Computed values

diamond cubic silicon (No. 227), substitutional Cd impurity, charge 0, spin 1, about C3v symmetry, nucleus: Si with 4 Si at 2.35 to 2.36 Å, 3.71 Å from the atom with the most spin, mean of 3 alike / r²SCAN on HSE06 geometries (remark: the ground state is unsure; the isotropic part lacks core polarization) / ²⁹Si isotropic hyperfine coupling constant: -6.74 MHz / anisotropic part b of the silicon-29 hyperfine interaction (where A∥ = a + 2b): -1.74 MHz